Compound, Symmetry, Case, Functional, Remark, Surface energy σ [J m⁻²]
La3TiO6, Cmc21, (110) surface, r2SCAN+U+rVV10, -, 0.80
Li₇VAs₄(111̄) surface, "C2/c, #15", -, r2SCAN+rVV10, -, 0.75
Ag₄Cd₂Al₃(011) surface, "Amm2, #38", -, r2SCAN, -, 0.73
Ru2GeSi, P21, (010) surface, r2SCAN, may be polar, 2.00
YCoAl, Imma, (101) surface, r2SCAN, -, 1.34
Mg₃Ga₃N₅(101̄4) surface, "R3m, #160", -, r2SCAN, may be polar, 1.85
Rh₄AgIn₅(121) surface, "P4/m, #83", -, r2SCAN+rVV10, -, 1.32
Li₂NiHfO₄(110) surface, "P4₁22, #91", -, r2SCAN+U, -, 1.00
TiVAl₂(111) surface, "I4/mmm, #139", -, r2SCAN, -, 1.96
ordered Hg₀.₄Cd₀.₆Se₀.₂S₀.₈(101) surface, "I4̄m2, #119", -, r2SCAN+rVV10, -, 0.53
NiPd₂Te₂(001) surface, "C2, #5", NM calculation, r2SCAN, -, 0.53
Y₂Rh₂Si(100) surface, "C2/c, #15", -, r2SCAN, -, 1.45
LaNbO4, P2/c, (010) surface, r2SCAN+rVV10, -, 0.84
Ca₃ErSc₇ThO₁₆(001) surface, "P2₁, #4", -, r2SCAN, -, 0.82
HfGa₂Al(110) surface, "I4̄m2, #119", -, r2SCAN, -, 1.72
Pd₃AuBi₂Sb₆(213̄1) surface, "R3̄, #148", -, r2SCAN, -, 0.70
Sc₄N₃(0001) surface, "R3̄m, #166", -, r2SCAN, -, 1.69
LiScHf4Zr15O39, P1, (010) surface, r2SCAN, may be polar, 1.33
CaLa2Co2ThO8, P4/mmm, (103) surface, r2SCAN, -, 0.95
Fe4AlSi3, R3, (10-14) surface, r2SCAN, -, 2.17
Y₂Mg₂NiCuBi₄(011̄5) surface, "R3m, #160", NM calculation, r2SCAN+rVV10, -, 0.89
Ni₃Zn₂Si(102) surface, "P4/mmm, #123", NM calculation, r2SCAN, -, 1.64
Re₃RuO(0001) surface, "P3̄m1, #164", -, r2SCAN, -, 0.04
Ca₂MgTeO₆(011̄) surface, "P1̄, #2", -, r2SCAN, may be polar, 1.87